Simulation summary

* amorphous In-Ga-Zn oxide (In:Ga:Zn = 1:4:1), O atom (bonded to 1 In and 2 Ga; 3.88 Å from the defect) at interstitial H (charge -1; as a hydroxyl; nearest metals Ga at 2.5 Å, In at 2.7 Å, In at 2.8 Å, In at 3.2 Å and Ga at 3.2 Å): HSE06 on r2SCAN geometries (remark: such values missed their lab check; a learned potential made the glass; metals trap two of the electrons, and in HSE06 such forms are almost never as stable as charge +1) ¹⁷O quadrupolar coupling constant C_Q 4.99 MHz
* gaseous ZnEt(NHMe), name: ethyl(methylamido)zinc: binary-encounter-Bethe (BEB) theory on G0W0 levels//ωB97X-D3(BJ) (remark: not checked against measurements) total electron-impact ionization cross section Q_ion(10 eV) 0.319 Å², total electron-impact ionization cross section Q_ion(12 eV) 0.930 Å², total electron-impact ionization cross section Q_ion(15 eV) 2.40 Å², total electron-impact ionization cross section Q_ion(20 eV) 5.50 Å², total electron-impact ionization cross section Q_ion(30 eV) 10.0 Å², total electron-impact ionization cross section Q_ion(50 eV) 13.9 Å²
* amorphous InZnO_x (In/Zn = 1/1), O atom (bonded to 2 In and 2 Zn at 1.96 to 2.28 Å), undefected host, quenched structure no. 7: r²SCAN (remark: such values missed their lab check; a learned potential made the glass) ¹⁷O quadrupolar coupling constant C_Q 1.62 MHz, EFG asymmetry parameter η 0.61
* amorphous InGaO_x (In/Ga = 1/1), In atom (bonded to 5 O; 3.51 Å from the defect) at an O vacancy holding one H (charge +1; as H on metal; the missing O was bonded to 3 Ga; nearest metals Ga at 1.7 Å, Ga at 2.0 Å, Ga at 2.3 Å, Ga at 3.3 Å and In at 3.5 Å): LAK on r2SCAN geometries (remark: such values missed their lab check, which had only other elements; a learned potential made the glass) indium-115 quadrupolar coupling C_Q 283 MHz